Computed values

HSE06+D3 run on tin platinum sulfide (Sn2PtS6) [C2/m], 2D sheet, 1 layer thick finished: theoretical bandgap = 2.46 eV
DFT (PBEsol) run on uranium cobalt boride (UCo4B) [P6/mmm] (remark: doubtful) finished: DOS near EF (about ±0.4 eV) = 1.220 states/eV per atom, spin polarization near EF = -31.70 %, maximum site-projected spin moment = 1.085 Bohr magnetons
DFT (r2SCAN) run on orthorhombic caesium permanganate [Pnma], (001)-oriented surface, t_film = 4.0 Å finished: EA = 5.03 eV
r2SCAN+rVV10 run on calcium chromium niobium oxide (Ca2CrNbO6) [P2_1/c] (remark: not the ground state) finished: maximum site-projected spin moment = 2.507 Bohr magnetons